Calculated properties

We ran DD-r²SCAN on the (Ge<sub>Si</sub>–V<sub>Si</sub>) defect complex in β-trisilicon tetranitride (ground-state structure at each charge state q) (remark: not checked against measurements) and found that its defect relaxation volume in charge state -2 at E<sub>F</sub> = E<sub>VBM</sub> is 2.3 Å^3, its ΔV<sub>rel</sub> (q = -2, E<sub>F</sub> = E<sub>C</sub>) is -2.2 Å^3, its gradient of formation energy against tensile biaxial strain, (001) plane, charge -2, p-type limit (E<sub>F</sub> at VBM) is 33 meV/%, its rate of change of the formation energy with uniaxial-stress tensile strain along [100], q = -2, Fermi energy at the valence band edge, lowest value over orientations is -38 meV/% and its strain coefficient of the formation energy (tension positive) for uniaxial loading along [100] with free lateral relaxation, most positive over orientations, charge -2, Fermi level at E<sub>V</sub> is 101 meV/%.
We ran r²SCAN+rVV10 on a surface Si atom (bonded to 3 Si, and to O of the adsorbate; 0.2 Å below the adsorbate-free surface's top heavy atom) beside reacted Si(OEt)4 (split into C6H15O3Si (on Si) and C2H5O (on Si)) on clean Si(100)-p(2×2) with buckled dimers (adsorbed at a surface density of 0.85 × 10¹⁴ per cm²) (remark: other products may be lower) and found that its min. Si-Si bond distance is 2.37 angstrom, its maximum bond distance r<sub>max</sub>(Si–Si) is 2.43 angstrom and its Si–O(ads) bond length is 1.67 angstrom.
We ran B2GP-PLYP-D3(BJ)//ωB97X-D3(BJ) on the electron-induced heterolytic cleavage MoBr<sub>3</sub> → MoBr<sub>2</sub>⁺ + Br⁻ in the gas phase (remark: not checked against measurements) and found that its thermochemical threshold at 0 K is 8.50 eV.
When an O atom (bonded to 1 In and 3 Zn; 3.50 Å from the defect) at interstitial H (charge +1; as a hydroxyl; nearest metals Zn at 2.4 Å, Zn at 2.5 Å, Zn at 2.5 Å, In at 2.7 Å and Ga at 2.9 Å) in InGaZnO<sub>4</sub> with an amorphous structure is calculated with r²SCAN (remark: such values missed their lab check; a learned potential made the glass), the electric quadrupole coupling constant C_Q of the O-17 nucleus is -2.31 MHz and the η<sub>Q</sub> is 0.42.
When interstitial H (charge +1; 5.8 Å into the amorphous InGaZnO4 from the interface; nearest its centre are H at 0.0 Å, O at 1.0 Å and O at 1.8 Å) in a stack of non-crystalline HfO<sub>2</sub> layer over a non-crystalline InGaZnO<sub>4</sub> underlayer is calculated with PBEsol on HSE06 geometries (remark: atoms' shifts narrowly missed their lab check; one small model of the interface; includes a wider rearrangement of the stack), the initial-state O 1s binding energy shift due to the defect, for a single atom 2.8 Å from the defect centre is 0.07 eV, the initial-state O 1s binding energy shift due to the defect, for a single atom 2.9 Å from the defect centre is 0.11 eV, the initial-state O 1s binding energy shift due to the defect, for a single atom 3.0 Å from the defect centre is 0.01 eV, the initial-state O 1s binding energy shift due to the defect, for a single atom 3.1 Å from the defect centre is 0.10 eV, the initial-state Ga 2p binding energy shift due to the defect, for a single atom 3.2 Å from the defect centre is 0.10 eV and the initial-state O 1s binding energy shift due to the defect, for a single atom 3.3 Å from the defect centre is 0.07 eV.
We ran ωB97M-V/C-PCM//B3LYP-D4 on Sn silicate Sn-O scission by OH⁻ (Sn(OH)<sub>3</sub>-OSi(OH)<sub>3</sub> cluster, aqueous phase) (hydrolytic pathway, 1 M etchant, 3 added explicit waters) (remark: this method missed its lab check; the change with temperature is unreliable; rough, as its top isn't a saddle; the metal has fewer neighbors than in many solids, so may react far more easily than its film; the metal may hold too few waters; ωB97M-V's barriers on metals are below measured ones; forms with a further bridge, which can be much lower, were left out) and found that its base-10 logarithm of the per-bond Eyring rate in s⁻¹ at 80 °C and an etchant concentration of 1 mol L⁻¹ is 7.1.
When a Si atom (in ClH2Si; bonded to 2 H and Cl, and to O of the surface) of the adsorbed product of the step O-SiMe3* + SiH2Cl2 → O-SiH2Cl* + SiMe3Cl (earlier: SiMe3(NMe2) binds at O-H and loses NMe2 as HNMe2) on α-cristobalite SiO<sub>2</sub>(101) surface with 4.9 single silanol groups per nm² (adsorbed at a surface density of 0.61 × 10¹⁴ per cm²) is calculated with HSE06 ΔSCF on r²SCAN+rVV10 geometries (remark: its lab check passed, but had no case like this; the product may have lower forms), the Si 2p3/2 BE (vs. E<sub>vac</sub> of the adsorbate-free surface, one-point calibration to experiment) is 108.34 eV and the Si 2p3/2 BE shift from the substrate signal is -0.35 eV.
We ran ωB97M-V//ωB97X-D3(BJ) on cleavage of the FeF(CO)–CO bond in gas-phase FeF(CO)<sub>2</sub> (remark: not checked against measurements; a ground state's spin is unsure) and found that its bond dissociation energy (BDE) at 0 K is 0.74 eV.
When the aqueous conversion of [Pb(C3H2O4)(H2O)3] (distorted seesaw, singlet, ligand bound by 1 carboxyl O) to [Pb(C3H2O4)(H2O)] (trigonal pyramidal, singlet, ligand bound by 2 carboxyl O) (balanced by liquid water; ligand, in any protonation state: malonate) is calculated with r²SCAN-D4/SMD//B3LYP-D4 with no outer waters (remark: not checked against measurements), the ΔG° at 25 °C is -4.5 kJ mol⁻¹.
When the gas-phase reaction AlI3 + H2O → AlI2(OH) + HI is calculated with transition-state theory on PBE0-D3(BJ) (remark: not checked against measurements; the saddle lies below the separated products; the reactants first form a complex; the barrier from the reactants' complex may be much higher), the log10 of the pseudo-first-order rate constant in s⁻¹ at 100 Pa of co-reactant and 200 °C is 3.9, the log10 of the pseudo-first-order rate constant in s⁻¹ at 100 Pa of co-reactant and 300 °C is 3.8 and the log10 of the pseudo-first-order rate constant in s⁻¹ at 100 Pa of co-reactant and 400 °C is 3.8.
When the reaction B-O + NH3 → B-NH2 + H-O of one molecule with one B-O bond in BPSG with an atomic ratio B:P:Si = 3:2:14 (modeled as Si<sub>28</sub>B<sub>6</sub>P<sub>4</sub>O<sub>75</sub>) (at one 1.37 Å bond picked for a low transition state, with the attacked B bonded to 3 O, and the leaving O to 1 B and 1 Si at an angle of 144° to the bond, before the molecule comes) is calculated with r²SCAN+rVV10 (remark: the glass is a bond-switching model), the Bader effective charge of the B being attacked is 2.44 e and the leaving O Bader charge is -1.63 e.
We ran r²SCAN on Th at the Σ5 (310)[001] symmetric tilt grain boundary in fcc Ir (one solute atom per 0.94 nm²) (remark: this method missed its lab check) and found that its segregation energy at the most stable site, relative to a substitutional site in bulk Ir (negative = favorable segregation) is -3.96 eV.
We ran PBEsol ΔSCF on HSE06 geometries on an O atom (bonded to 2 Si at 1.61 to 1.68 Å with an angle of 134°; 3.3 Å from the defect's centre; 0.8 Å into the amorphous SiO2 from the interface) at a Si dangling bond (backed by two Si and one Ge) (charge -1; 0.5 Å into the Si0.5Ge0.5 from the interface) in a stack of Si<sub>0.5</sub>Ge<sub>0.5</sub>(001)/SiO<sub>2</sub> heterostructure with the Si<sub>0.5</sub>Ge<sub>0.5</sub> epitaxially strained to Si (remark: atoms' shifts narrowly missed their lab check; one small model of the interface; the alloy is an ordered stand-in) and found that its O 1s BE shift vs. the same atom without the defect is -0.45 eV, its O 1s initial-state shift referenced to the same atom without the defect is -0.46 eV and its ΔE<sub>B</sub>^final(O 1s), screening term only, vs. the same atom without the defect is 0.01 eV.
When BHF* dissociation to BF* + H* at the (321) surface of molybdenum is calculated with r²SCAN+rVV10//rev-vdW-DF2 (remark: the same calculation in rev-vdW-DF2 missed its lab check), the E<sub>TS</sub> − E<sub>IS</sub>, with the adsorbed reactant as initial state is 0.15 eV.
We ran scalar-relativistic r²SCAN on a neutral Pd atom interacting with a neutral Cs atom in vacuum (lowest-energy spin-unrestricted solution found) and found that its net number of unpaired electrons at 2.4 Å is 1.
We ran r²SCAN on wurtzite GaN with Be on 4.17% of the cation sites and O on 4.17% of the anion sites (stress-free, one quasi-random Ga46Be2N46O2 cell) (remark: not checked against measurements) and found that its ε<sub>⊥</sub>^S (static, E ⊥ c) is 9.90 and its ε<sub>33</sub>^S (static) is 10.65.
We ran RPBE//rev-vdW-DF2 on the reaction Al(C2H5)2(dmap)* → Al(C2H5)2* + dmap* on Al-terminated θ-CuAl2(001) (dmap: 1-dimethylamino-2-propoxide) (remark: the barrier may be too low, as DFT didn't follow the whole path; the barrier may be far too high, as the path may not begin at the reactant's lowest pose; an earlier saddle may be higher) and found that its E<sub>TS</sub> − E<sub>IS</sub>, with the adsorbed reactant as initial state is 1.22 eV and its transition-state energy referenced to the vapour-phase reactant is 1.08 eV.
When Ru(0001) with adsorbed RuO<sub>2</sub> is calculated with rev-vdW-DF2 (remark: this method missed its lab check), the binding energy to the surface (negative if bound) is -5.03 eV and the formation energy, ΔE<sub>form</sub>, using solid Ru, H<sub>2</sub>O gas and H<sub>2</sub> gas as references is 1.00 eV.
We ran scalar-relativistic CCSD(T) on an isolated pair of neutral F atoms (lowest electronic state found, relative to the separate atoms) (remark: not checked against measurements) and found that its interaction energy at a separation of 0.07 Å is 10527.2 eV, its interaction energy at a separation of 0.1 Å is 6252.6 eV, its interaction energy at a separation of 0.125 Å is 4378.4 eV, its interaction energy at a separation of 0.15 Å is 3215.7 eV, its interaction energy at a separation of 0.2 Å is 1933.1 eV and its interaction energy at a separation of 0.25 Å is 1267.0 eV.
When scission of C<sub>2</sub>H<sub>5</sub>* into C<sub>2</sub>H<sub>4</sub>* and H* on the (100) face of the δ phase of Ni<sub>2</sub>Si terminated by Ni (axes b < a < c) is calculated with rev-vdW-DF2, the d<sub>TS</sub>(C-H), breaking bond is 1.46 angstrom, the magnitude of the TS imaginary frequency with the slab atoms held fixed is 726 1/cm, the net atomic Bader charges summed over the adsorbate in the transition state is -0.10 e and the zero-point energy contribution to the forward activation barrier is -0.12 eV.
We ran HSE on Fe diffusing interstitially in diamond (carbon) (path: the lowest for long-range travel, charge 0) and found that its diffusion energy barrier is 0.69 eV.
We ran ωB97M-V//ωB97X-D3(BJ) on gaseous (SiF3)2O (name: hexafluorodisiloxane) (remark: the ion is at best metastable) and found that its EA_ad is -0.07 eV.
We ran r²SCAN + spin-orbit coupling on ReBe2 [P63/mmc] (remark: not checked against measurements) and found that its a-axis Drude plasma energy squared is 25.7 eV² and its c-axis Drude plasma energy squared is 37.8 eV².
When the reaction cyclo[CH(Si)CHCHCHCH]* → (Cp)* + Si* on Si-terminated tetragonal MoSi2(112) is calculated with rev-vdW-DF2 (remark: not checked against measurements; the surface itself rearranges), the reaction energy for separately adsorbed reactants and products is -0.04 eV.